Compound, Space group, Case, Functional, Remark, Highest-frequency Γ mode without LO–TO splitting [cm^-1]
La2C2N4ClF, Pm, -, PBEsol, without LO-TO splitting, 2059
Au3Nb, P4/mmm, -, PBEsol, without LO-TO splitting, 206
TlSbF4, C2, ε_biax = -1% in the (001) plane, HISS, without LO-TO splitting, 546
Zr2YN3, I4/mmm, ε_biax = +1% in the (001) plane, HSE06, without LO-TO splitting, 527
V2Ca2O7, P-1, -, PBEsol, without LO-TO splitting, 926
Sc2MgO4, Cmcm, -, MACE-MPA-0 (machine-learned potential), without LO-TO splitting, 634
Al2GaScN4, P4mm, P = 6 GPa, r2SCAN, without LO-TO splitting, 792
Hg6S5Se, P31m, -, PET-OMat-S (machine-learned potential), without LO-TO splitting, 258
Pd4TaW, P4/mmm, -, PBEsol, without LO-TO splitting, 212
ordered Si0.1Ge0.9, I-4m2, "+1.6% strain along the [110] axis, no transverse cell relaxation", PET-OMAD-S (machine-learned potential), without LO-TO splitting, 372
ScInS2, R-3m, -, HSE06, without LO-TO splitting, 321
TiNiGe, P-6m2, -, PBEsol, without LO-TO splitting, 304